First-principles data

GaAs, tin–silicon complex (Sn$_{Ga}$–Si$_{As}$)
functional: HSE
binding energy (positive if they attract) (Si_As(-1) + Sn_Ga(+1) → Si_As–Sn_Ga(0)): 0.54 eV

bixbyite In$_{2}$O$_{3}$ in Ia$\bar{3}$, zinc–silicon complex (Zn$_{In}$–Si$_{In}$)
functional: HSE
net spin moment (charge +1): 1 μB
net spin moment (charge 0): 0 μB

CuWO3F2 in P21/m, (001) surface, ending in half a plane of Cu over 2 F, from the bulk band edges
functional: HSE
ionization potential: 9.56 eV

α-quartz SiO$_{2}$ in P3$_{2}$21, magnesium–carbon complex (Mg$_{Si}$–C$_{O}$)
functional: r²SCAN
remark: C_O–Mg_Si(+2) has rearranged away from the named sites; C_O–Mg_Si(+2) may not be converged; C_O–Mg_Si(+1) may not be converged
transition level above valence band (+2/+1): 2.14 eV

NdB3O6 in C2/c, interstitial O
functional: r²SCAN with HSE06 band edges
remark: further charges may be stable
unpaired electrons (charge 0): 0.00
unpaired electrons (charge -1): 1
unpaired electrons (charge -2): 0.00

alpha-Ge$_{3}$N$_{4}$(10$\bar{1}$0) surface, top layer Ge, then Ge and 2 N
functional: r²SCAN
work function: 5.70 eV

B-Ta$_{2}$O$_{5}$ in C2/c, tin substitutional on tantalum (Sn$_{Ta}$), under the most favorable growth conditions for the defect
functional: r²SCAN with HSE06 band edges
remark: further charges may be stable
formation energy with Fermi level at valence band top (charge 0): 2.16 eV
formation energy with Fermi level at valence band top (charge -1): 3.09 eV

BaAgBi(10$\bar{1}$0) surface in P6$_{3}$/mmc, top layer Ag (out of AgBi), then Bi (out of AgBi) and 2 Ba
functional: r²SCAN+rVV10
outer atoms move out from slab middle (Ag): -0.36 Å

Y$_{3}$CuAl$_{3}$(010) surface in C2/m, top layer Y$_{3}$CuAl$_{3}$, then Y$_{3}$CuAl$_{3}$
functional: r²SCAN
surface energy: 1.39 J/m²

Mg$_{2}$CdZnSe$_{4}$ in I$\bar{4}$2m, lithium substitutional on magnesium (Li$_{Mg}$), under the most favorable growth conditions for the defect
functional: r²SCAN+rVV10 with HSE06 band edges
remark: further charges may be stable
formation energy with Fermi level at valence band top (charge +1): 1.01 eV
formation energy with Fermi level at valence band top (charge 0): 0.97 eV
formation energy with Fermi level at valence band top (charge -1): 1.64 eV

MgSnP$_{2}$ in I$\bar{4}$2d, neutral magnesium monovacancy (V$_{Mg}$), Mg-rich conditions
functional: r²SCAN
formation energy: 4.60 eV

SrMgGe in Pnma, vanadium substitutional on magnesium, under the most favorable growth conditions for the defect
functional: r²SCAN with HSE06 band edges
formation energy with Fermi level in mid gap: 1.04 eV

4H-SiC in P63mc, Al on Si's site next to Be on Si's site
functional: HSE
binding energy (positive if they attract) (Al_Si(0) + Be_Si(0) → Al_Si–Be_Si(0)): 0.21 eV
binding energy (positive if they attract) (Al_Si(-1) + Be_Si(0) → Al_Si–Be_Si(-1)): 0.12 eV
binding energy (positive if they attract) (Al_Si(-1) + Be_Si(-1) → Al_Si–Be_Si(-2)): -0.39 eV
binding energy (positive if they attract) (Al_Si(-1) + Be_Si(-2) → Al_Si–Be_Si(-3)): -0.95 eV

CaAgP in P$\bar{6}$2m, sulfur substitutional on phosphorus (S$_{P}$), 2d site at (1/3, 2/3, 0.5)
functional: HSE
transition level above valence band (+1/0): 0.15 eV
transition level below conduction band (+1/0): 0.00 eV

beta-MgSO$_{4}$(100) surface, top layer half a plane of Mg, then 3 O
functional: r²SCAN
outer atoms move out from slab middle (Mg): -1.08 Å

Ag2ZnSnS4 in I-42m, Li on Zn's site, in the growth that favours it most
functional: r²SCAN with HSE06 band edges
formation energy with Fermi level in mid gap: 0.23 eV